Computed values

crystal  symmetry  system  method  remark  result
BAs (F-43m) with 6.25% of the As atoms replaced by Ge (2.3×10²¹ cm⁻³)  -  periodic charge-neutral doping, pristine r2SCAN lattice constants, SOC not included  r²SCAN  not checked against measurements  Fermi energy below the valence band edge for jellium doping of the pure host to the same hole density 0.593 eV
(101) surface of α-cristobalite SiO2 with 4.9 Q³ silanols/nm²  -  band of the Hf-O stretch of OH bonded to Hf (mixed with the bend of OH bonded to Hf; the 2nd highest in wavenumber of 3 such; one mode per cell) at the reacting site before the step Hf-O-H* + SiH(NMe2)3 → Hf-O-SiH(NMe2)2* + HNMe2 (earlier: HfCl4 binds at O-H and loses Cl as HCl, then H2O replaces the grafted group's Cl with OH, releasing HCl (three times)), cell area 1.6 nm²  GGA-PBEsol  -  mean bond distance of the stretching bonds 1.993 Å
trigonal ditantalum nitride  P-31m  scandium atom occupying a tantalum lattice site, element-rich limits at μi = μi(pure element) or where a vacancy formation energy reaches zero, other compounds neglected  RPBE on r2SCAN geometries  not checked against measurements  Sc impurity formation energy in the Ta-rich limit, referenced to bulk Sc -0.77 eV; Sc impurity formation energy in the N-rich limit, referenced to bulk Sc -1.95 eV
bare Ta(110) slab  -  surface Ta atom (bonded to H and 10 Ta; level with the adsorbate-free surface's top heavy atom; one of 2 alike) beside the adsorbed product of the step BH3 → BH2* + H*, adsorbed at an areal density of 0.81/nm²  PBEsol ΔSCF on r2SCAN+rVV10 geometries  its lab check passed, but had no case like this; the product may have lower forms  Ta 4f7/2 core-level binding energy relative to EF (calibrated against one experimental peak) 21.88 eV; Ta 4f7/2 BE shift from the substrate signal 0.31 eV
gas-phase reaction Nb(OH)3F2 + H2O → Nb(OH)4F + HF  -  -  collision-limit rate theory on ωB97M-V//ωB97X-D3(BJ)  this method missed its lab check on rates; no saddle was found, and the real rate may be far lower  log10 P_rxn per collision (upper limit, 100 °C, high-P limit) -6.0; log10 P_rxn per collision (upper limit, 200 °C, high-P limit) -4.9; log10 P_rxn per collision (upper limit, 300 °C, high-P limit) -4.1; log10 P_rxn per collision (upper limit, 400 °C, high-P limit) -3.6
amorphous indium-gallium oxide (2:1 In:Ga)  -  In atom (bonded to 5 O at 2.08 to 2.24 Å), quenched structure 3, no defects  r2SCAN with semicore states  such values missed their lab check, which had only other elements; a learned potential made the glass  ¹¹⁵In nuclear quadrupole coupling constant (C_Q) 164 MHz
solid Ti(C13H19)2 (C13H19 has SMILES C=C(C)[CH-]C1=CCC2CC1C2(C)C)  -  molecular crystal, space group P212121, 8 formula units per primitive cell  PBE0-D4//rev-vdW-DF2  the same calculation in rev-vdW-DF2 missed its lab check on differences between like compounds  sublimation energy at 0 K without ZPE 110.2 kJ/mol; sublimation enthalpy at 298 K from the static energy with a −2RT correction 105.3 kJ/mol; D4 London dispersion contribution to the sublimation energy (no vibrations) 136.9 kJ/mol
otherwise H-covered Ge(110)  -  reaction AlCl3(g) → AlCl2* + Cl* (dissociative adsorption) at two bonded surface atoms (bare Ge and bare Ge), 1.36 nm² cell  transition-state theory on RPBE//r2SCAN+rVV10  r2SCAN+rVV10 missed its lab check on barriers  common logarithm of the rate constant in s⁻¹ for the adsorbed reactant to cross the barrier at 300 °C 10.6; common logarithm of the rate constant in s⁻¹ for the adsorbed reactant to cross the barrier at 400 °C 11.0; common logarithm of the rate constant in s⁻¹ for the adsorbed reactant to cross the barrier at 500 °C 11.2
H2O2 on amorphous HfO2 (6.7 F per nm²)  -  not dissociated, surface concentration 0.84E14 cm-2  r2SCAN+rVV10  not checked against measurements; one small patch, and a learned potential made the glass; the surface is metastable, as it has a lower form; a bond of the surface opens  electronic adsorption energy ΔE_ads, exothermic negative -1.33 eV
bare Co(0001)  -  C atom (bonded to H and 2 C, and to 3 Co of the surface) of intact adsorbed CoCp2, coverage 1.19 per nm²  r2SCAN+rVV10  partly dissociated, with a bond stretched by over 18%; at best metastable, as a reacted form is lower  length of the C–H bond 1.11 Å; bond distance R(C–C) 1.45 Å; smallest r(C–Co) to a substrate atom 2.22 Å; largest C(adsorbate)–Co(surface) bond distance 2.40 Å; height relative to the topmost heavy atom of the surface before adsorption 1.9 Å
reaction Al(CH3)2Cl* → Al(CH3)2* + Cl* on Al-terminated θ-CuAl2(001) precovered with 8.2 Cl per nm²  -  surface cell area 1.46 nm²  harmonic transition-state theory on RPBE//rev-vdW-DF2  the surface itself rearranges; the layer rearranges into a higher form than its reference, and a lower one may exist; only an estimate, as no saddle converged; may be too fast, as any rise to the separated fragments isn't counted; the reactant is unbound in this method, so this means little  log10(k1/s⁻¹), forward step, T = 200 °C -17.7; log10(k1/s⁻¹), forward step, T = 300 °C -12.9; log10(k1/s⁻¹), forward step, T = 400 °C -9.4
alpha-alumina  -  pair made of a magnesium atom occupying an aluminum lattice site and a silicon atom occupying an aluminum lattice site, charge -1, spin 1/2, about C1 symmetry, nucleus: O with 3 Al at 1.79 to 1.92 Å, 2.35 Å from the atom with the most spin  HSE  this charge is never the stable one  ¹⁷O principal hyperfine coupling constant (smallest in magnitude) -94.6 MHz; ¹⁷O HFC principal value Aii (second largest in magnitude) -94.8 MHz; largest-magnitude principal value of the ¹⁷O hyperfine tensor -135 MHz; core-polarisation term of the isotropic ¹⁷O HFCC 9.23 MHz
Cl adsorbed on clean Au(111), coverage 10.3 nm⁻²  -  0.87 nm² surface cell  RPBE//r2SCAN+rVV10  a rebuilt layer, which a real surface needn't reach; r2SCAN+rVV10 missed its lab check on level shifts  work function Φ 6.89 eV; work function shift with respect to the unmodified surface 1.90 eV
adsorbate-free Rh(111) surface  -  ordered monolayer of the carboxylic acid C12H24O3 (R-COOH → RCOO* + ½ H2, R = 11-hydroxyundecyl), molecular coverage 5.36 nm⁻², 1 per periodic cell  optB88-vdW on rev-vdW-DF2 geometries  this kind of calculation missed its lab check; such changes were mostly too negative; noisy by about 0.05 eV  work-function modification Δϕ due to the coating -2.04 eV
thermal ALD of Ir on Ir(111) from Ir(hfac)(CO)2, then O2  -  doses: 10 Pa for 2 s then 100 Pa for 10 s, with 5 s purges, hfac: hexafluoroacetylacetonate  a mean-field microkinetic model on r2SCAN+rVV10//rev-vdW-DF2 (worse than guessing on published processes)  this model missed its lab check; the model has no sink for the precursor's carbon, so any that stays limits growth; no sign that the precursor is stable  high-temperature end of the ALD window for a scan from 50 to 400 °C 400 °C
cassiterite (tin dioxide)  -  aluminum atom occupying a tin lattice site, overall spin moment 2 μB when the defect charge is +1, 1 μB when it is 0  HISS  such barriers missed their lab check, and real ones can be far lower  ΔEb for e⁻ capture (Marcus), initial charge state +1 0.46 eV; classical thermal barrier for hole capture from the 1D configuration-coordinate model, starting charge state 0 0.04 eV; Marcus activation energy for hole capture by the defect in charge state 0 0.04 eV
gaseous Pt(CO)2(thf)  -  name: dicarbonyl(tetrahydrofuran)platinum  B2GP-PLYP-D3(BJ)//ωB97X-D3(BJ)  not checked against measurements  VIE 8.75 eV; adiabatic ionization potential 7.53 eV; vertical EA 0.24 eV; adiabatic EA (anion relaxes to weakly associated fragments) 0.87 eV; vertical detachment energy of the anion (weakly bound fragments) 1.17 eV
amorphous indium-gallium oxide (1:2 In:Ga)  -  O atom (bonded to 1 In and 2 Ga at 1.86 to 2.15 Å), quenched structure 5, no defects  r2SCAN with semicore states  such values missed their lab check; a learned potential made the glass; the sign means little, as η is near 1  ¹⁷O quadrupole coupling constant (C_Q) 4.89 MHz
cubic Y2O3  Ia-3  Ni on Y's site, charge -1, spin 1, on the Y site with 6 O at a mean 2.28 Å, about S6 symmetry, nucleus: O with 3 Y at 2.22 to 2.29 Å and 1 Ni at 2.24 Å, 2.24 Å from the atom with the most spin, mean of 6 alike  PBEsol on HSE06 geometries  -  ¹⁷O Fermi contact term -14.8 MHz; ¹⁷O dipolar hyperfine coupling T (A∥ = a_iso + 2T) -5.43 MHz; e²qQ/h for ¹⁷O -2.79 MHz; site spin magnetisation (Voronoi-cell integration) 0.063 electrons
dissociation of Ru(CO)5* into Ru(CO)4* and CO* on the Al-terminated RuAl(100) slab precovered by C2H5 at 5.0 per nm²  -  surface cell area 1.61 nm²  r2SCAN+rVV10//rev-vdW-DF2  the same calculation in rev-vdW-DF2 missed its lab check on clean surfaces' barriers  activation energy from the adsorbed reactant 1.21 eV; transition-state energy relative to the gas-phase reactant 0.21 eV; transition-state energy relative to that on the clean surface, both referenced to the gas phase 2.02 eV
wurtzite ZnO containing 25 at.% cadmium relative to total cations  -  (0001) film with εxx = εyy = +3% in the film plane, one Zn36Cd12O48 SQS supercell, all dipoles reversed together via the layered hexagonal structure  HSE06 on r2SCAN+rVV10 geometries  not checked against measurements  ΔEsw (switching barrier) 135.7 meV per formula unit
the gas-phase protolysis Pt(MeCp)(CH3)3 + HBr → Pt(CH3)3Br + MeCpH  -  MeCpH: 1-methylcyclopentadiene  transition-state theory with Eckart tunneling on ωB97M-V//ωB97X-D3(BJ)  this method missed its lab check on rates  log10 of the per-collision reaction probability at 100 °C in the high-pressure limit -15.5; log10 of the per-collision reaction probability at 200 °C in the high-pressure limit -13.1; log10 of the per-collision reaction probability at 300 °C in the high-pressure limit -11.6; log10 of the per-collision reaction probability at 400 °C in the high-pressure limit -10.5
Mn-substituted 3C-SiC (F-43m) at a doping level of 1.5×10²¹ atoms/cm³ (3.12% of Si lattice positions)  -  periodic charge-neutral doping, pristine r2SCAN lattice constants, SOC not included  LAK on r2SCAN geometries  not checked against measurements; the conduction band edge is ill-defined  shift ΔE of the lowest CBM-derived majority-spin level upon doping -0.605 eV; fraction of the majority-spin conduction-band-edge spectral weight in the lowest of its split levels 22 %; shift of the second-lowest majority-spin component of the split CBM relative to the undoped CBM 0.313 eV; spectral weight of the second-lowest level into which the conduction band edge splits, majority spin 74 %
3C-silicon carbide  F-43m  silicon self-interstitial, 3C polytype, charge +3, spin 1/2, about C3v symmetry, nucleus: C with 4 Si at 1.87 to 1.89 Å, 5.65 Å from the atom with the most spin, mean of 4 alike  r2SCAN on HSE06 geometries  the cell is far too small for this state  site spin magnetisation (Voronoi-cell integration) 0.003 electrons
Ta-doped Zn2SnO4 (P4122), 25% Ta_Sn, 3.1×10²¹ cm⁻³  -  periodic charge-neutral doping, pristine r2SCAN lattice constants, SOC not included  r²SCAN  not checked against measurements  ⟨E⟩ − E_VBM of the lowest Ta d conduction-band level 4.10 eV; bottom of the lowest Ta d level in the conduction band, above the valence band edge 3.85 eV; top of the lowest resonant Ta d band in the CB, measured from the VBM 4.26 eV; filling of the lowest Ta d level in the conduction band 10 %; localization on Ta of the lowest Ta d level in the CB 59 %
a-InGaZnO4 surface at a coverage of 6.9 OH/nm²  -  band of the Ga-O stretch of OH bonded to Ga (one mode per cell) at the reacting site after the step O-MoO2Cl* + H2O → O-MoO2(OH)* + HCl (earlier: MoO2Cl2 binds at O-H and loses Cl as HCl), cell area 1.2 nm²  r2SCAN+rVV10  such values missed their lab check in r2SCAN+rVV10; one small patch, and a learned potential made the glass; the product may have lower forms  harmonic vibrational wavenumber ν̃ 542 1/cm; harmonic frequency ω of the deuterated analog (D for H) 520 1/cm
the aqueous equilibrium [Fe(C3H2O4)(H2O)4] + C3H2O4²⁻ ⇌ [Fe(C3H2O4)2(H2O)2]²⁻ + 2 H2O  -  ligand, in any protonation state: malonate  r2SCAN-D4/SMD//B3LYP-D4 with no outer waters  the same calculation in ωB97M-V/SMD missed its lab check; the method's mean absolute error on like measurements is 10.1 log units  common logarithm of the equilibrium binding constant at 25 °C 10.8
TiN  Fm-3m  Y on Ti's site  r²SCAN  -  Y Bader charge 1.81 e; magnetic moment on the Y atom 0 Bohr magnetons; minimum Y-N distance 2.24 Å
zinc-blende GeSi  F-43m  cerium atom occupying a germanium lattice site  r2SCAN with HSE06 band edges  a charge may not be stable; not converged with the cell's size; such peaks were too low in GaN; not checked against measurements  peak photon energy emitted if electron capture by the 0 charge state is radiative 0.48 eV
InAlP2  P-4m2  Ba on In's site  HSE  not checked against measurements  maximum stable charge state, q_max 1 e; lowest stable defect charge state -1 e
P on Si's site with added H near the interface of HfSiO4 on Si(001)  -  3.2 Å into the Si from interface 1, the upper (001) face of Si against HfSiO4  HSE  one site in one model; shallow levels aren't counted; its depth differs with its charge  preferred charge state for a Fermi level at the Si valence-band edge 2 e; equilibrium defect charge for the Fermi level at EC of Si 0.00 e
organosilica glass (SiCOH) with Si:CH3 = 3:1 (model composition Si30C10O55H30)  -  reaction Si-CH3 + CH3OH → Si-OCH3 + CH4 of one molecule with one Si-CH3 bond, at one typical 1.83 Å bond, attacked Si bonded to O at 1.61, 1.63, 1.65 Å and C at 1.83 Å, leaving C bonded to 3 H and 1 Si at 110°, 111° and 112° to the bond  PBE0-D3(BJ) on r2SCAN+rVV10 geometries  not checked against measurements; the glass is a bond-switching model  pre-reaction complex (PRC) formation energy from the free gas molecule and the empty glass host -0.44 eV